First-principles data

Crystal & Space group & System & Theory & Remark & Result \\
\hline
Sc$_2$TiN$_3$ & P$\bar{3}$m1, trigonal & spin-orbit: if heavy & r2SCAN with the coupling to phonons & - & linear specific heat coefficient γ$_{el}$ (r2SCAN, incl. any SOC correction) 4.16 mJ/(mol K²) \\
HoCoSn & Pnma, orthorhombic & - & r2SCAN & 4f levels left out & calculated energy band gap 0.0 eV \\